First-principles data

SrGaSn [P63/mmc], wavelength: 633, thickness: 10
functional: r2SCAN+rVV10
minimum plasma energy over polarizations: 1.61 eV
reflectivity at 633 nm: 54 %
Q_LSP (−ε′/ε″) at 633 nm: 0.00
L* value: 79
a*: -1
CIELAB b*: 0.00

NbSe2Br2 [C2/m]
functional: r2SCAN+D4
total magnetic moment per atom: 0.00 μB per atom

Ta2O3Cl4 [C2/m]
functional: DFT-HSE06
calculated bandgap energy: 4.04 eV

YBiS2I2 [Pmm2]
functional: r2SCAN+D4
electron effective mass m*: 0.30 mₑ